First-principles data

AlMoNbTi (space group P4mm, No. 99) / DFT (r2SCAN) (remark: metallic, and in good metals electrons carry most of the heat) / electronic thermal conductivity by Wiedemann Franz at 300 K 24 W/(m K) / bulk over shear modulus 2.10 / longitudinal sound speed 6.29 km/s / transverse sound speed 3.39 km/s / mean sound speed 3.79 km/s / Debye temperature 444 K / minimum lattice thermal conductivity 1.1 W/(m K)
YSrTe2 (space group R-3m, No. 166) / r2SCAN+rVV10 / states at the Fermi level 0.44 per eV per atom
Cu3Pd4Ti2 (space group C2/m, No. 12) / DFT (r2SCAN) / unscreened plasma energy of free electrons 3.36 eV / least unscreened plasma energy over polarisations 2.82 eV / lowest plasmon 9.61 eV / sunlight absorbed by an opaque piece 42 % / daylight through a 10 nm film 18 % / width of hyperbolic range 0.00 eV
Cu(NH3)2Br (space group C2/c) / r2SCAN+rVV10 / mean Bader charge (Cu) 0.54 e / mean Bader charge (N) -1.19 e / mean Bader charge (H) 0.43 e / mean Bader charge (Br) -0.74 e
Mg4Cu11O15 (space group Pm, No. 6) / DFT (r2SCAN) / electron mass (at 29° from [101]) 6.4 m_e / electron mass (along b) 23 m_e / electron mass (along [10−1]) 41 m_e
ZrS2Cl2 (space group C2/m, No. 12) / r2SCAN + spin-orbit coupling / valence spin splitting 0.00 meV / valence spin splitting coefficient α 0.00 eV Å / conduction spin splitting 0.00 meV / conduction spin splitting coefficient α 0.00 eV Å
ScPd3Si2 (space group C2/m) / DFT (r2SCAN) / electrons per atom (filled shells, Sc 3d) 1.8 / band centre from the Fermi level (filled shells, Sc 3d) -2.15 eV / electrons per atom (filled shells, Pd 4d) 9.3 / band centre from the Fermi level (filled shells, Pd 4d) -4.03 eV / electrons per atom (filled shells, Si 3p) 2.9 / band centre from the Fermi level (filled shells, Si 3p) -3.83 eV
AlCu4Sc (space group F-43m, No. 216) / DFT (r2SCAN) / colour CIELAB (L*) 87 / colour CIELAB (a*) 1 / colour CIELAB (b*) 8 / colour CIELAB (C*) 8
V5TaC4 (space group C2/m, No. 12) / DFT (r2SCAN) / states at the Fermi level per eV per atom of its element (Ta 5d) 0.25 / states at the Fermi level per eV per atom of its element (V 3d) 0.90 / states at the Fermi level per eV per atom of its element (C 2p) 0.062
MnSiON (space group Pca21, No. 29) / hybrid DFT (HSE06) / calculated least direct gap 0.39 eV
Au2AgY5 (space group I4/mcm, No. 140) / DFT (r2SCAN) / states at the Fermi level 0.91 per eV per atom
Pt5RhV2 (space group Amm2, No. 38) / DFT (r2SCAN) / electrons per atom (filled shells, V 3d) 3.7 / band centre from the Fermi level (filled shells, V 3d) -2.46 eV / electrons per atom (filled shells, Rh 4d) 8.3 / band centre from the Fermi level (filled shells, Rh 4d) -2.95 eV / electrons per atom (filled shells, Pt 5d) 8.9 / band centre from the Fermi level (filled shells, Pt 5d) -4.01 eV